{"compound": "hexagonal LiCrSe₂", "space_group": "P6₃/mmc, No. 194", "method": "DFT (r2SCAN)", "formation energy per atom [eV atom⁻¹]": -1.06}
{"compound": "CaY2Se4", "space_group": "Fd-3m", "method": "DFT (PBE)", "formation energy per atom [eV atom⁻¹]": -1.90}